Simulation summary

formula & space group & system & functional & remark & theoretical bandgap [eV] & expt. \\
\hline
Hg3Zn2S5 & R3m & - & HSE06 hybrid DFT & - & 1.01 & - \\
cubic ordered Sn$_{0.5}$Si$_{0.5}$C$_2$As$_4$ & P$\bar{4}$3m, no. 215 & - & r2SCAN meta-GGA & - & 0.00 & - \\
orthorhombic Au$_4$InSb$_3$ & Cmmm, no. 65 & ε$_{biax}$ = +1.5% in the (010) plane, all other strains zero & BEEF-vdW & - & 0.00 & - \\
hexagonal Ti$_3$Ru$_2$Ga$_3$ & P$\bar{6}$2m, no. 189 & - & optPBE-vdW & - & 0.00 & - \\
L10 NiPt & - & ε$_{biax}$ = -1.2% in the (100) plane & HSE06 hybrid DFT & - & 0.00 & unstrained Pt0.5Ni0.5 (alloy, disordered fcc, Fm-3m): band gap 0 eV (a metal, no gap) \\
hexagonal Ti$_4$NiGaN$_2$ & P$\bar{6}$m2, no. 187 & uniaxially strained by -0.5% along [1$\bar{1}$00] & DFT-LDA & - & 0.00 & - \\
In2Al4PSb5 & P3m1 & - & B1WC & - & 0.44 & - \\
rhombohedral Ga$_4$Al$_3$As$_7$ & R3, no. 146 & 2 GPa & B3LYP & doubtful: the result may owe much to the strain of another method's geometry & 2.49 & - \\
triclinic C$_{10}$H$_6$S$_2$ & P$\bar{1}$, no. 2 & - & HSE06+D3 & - & 3.34 & - \\
cubic HfTaF$_6$ & Fm$\bar{3}$m, no. 225 & - & TASK & doubtful: a missing or small moment may come from starting with too little spin, or none & 0.00 & - \\
LiSr2CuO4 & P4/mmm & on the lattice of LiSr2AgO4 & B3PW91 & - & 1.98 & - \\
rhombohedral Pb$_7$S$_6$Te & R$\bar{3}$m, no. 166 & - & HSE06 hybrid DFT & - & 0.88 & - \\
monoclinic C$_{10}$H$_6$Tl$_2$F$_4$N$_4$ & C2/m, no. 12 & 3 GPa & rVV10 & - & 1.31 & - \\
SrCu6As2 & P4/mmm & - & r2SCAN meta-GGA & - & 0.00 & - \\
orthorhombic germanium(II) sulfide (GeS) & Imma, no. 74 & - & HSE06+D3(BJ) & - & 0.78 & GeS (phase not stated): band gap 1.65 eV (indirect, bulk) \\
tetragonal MnFe$_2$Si & P4/mmm, no. 123 & up-up-down magnetic order & TASK & - & 0.00 & - \\